1. clean (111) surface of copper, reaction HfCl4 → HfCl3* + Cl* at a full inhibitor layer of 2,2,6,6-tetramethyl-3,5-heptanedione (enol) (bound by Hthd → C11H19O2* + ½ H2; 1.3 per nm²), less one molecule per cell,, 1.48 nm² surface unit cell: r²SCAN+rVV10 QTAIM charge of the reacting Cu atom at the transition state 0.01 e, QTAIM charge of the reacting Hf atom at the transition state 2.18 e, QTAIM charge of the reacting Cl atom at the transition state -0.59 e